First-principles data

| formula | case | functional | remark | integrated IR absorption intensity per cell, polarised along the surface normal [km/mol] |
|---|---|---|---|---|
| α-cristobalite SiO2(101) slab bearing 4.9 single silanols (≡Si-OH) per square nanometer of surface | band of the torsion of OH bonded to Si (one mode per cell) at the reacting site before the step Hf-O-H* + TiCl4 → Hf-O-TiCl3* + HCl (earlier: HfCl4 binds at O-H and loses Cl as HCl, then H2O replaces the grafted group's Cl with OH, releasing HCl (three times)), 1.6 nm² cell | r2SCAN+rVV10 | not checked against measurements | 18 |